Calculated properties

Q: What does DFT (PBEsol) give for a (110)-oriented Al4Ni2PtCo surface [P4mm, #99] (film 10.2 angstroms in thickness)?
A: The E_surf is 1.8 J m⁻².